Calculated properties

a-InGaZnO4 (cooling rate 270 K/ps), In atom (bonded to 5 O; 3.97 Å from the defect) at an O vacancy (charge 0; the missing O was bonded to 1 In, 1 Ga and 2 Zn; nearest metals Ga at 1.7 Å, In at 1.8 Å, Zn at 2.5 Å, Zn at 2.6 Å and Ga at 3.4 Å)
functional: LAK on r²SCAN geometries
remark: such values missed their lab check, which had only other elements; a learned potential made the glass
¹¹⁵In NMR quadrupolar coupling parameter C_Q: 189 MHz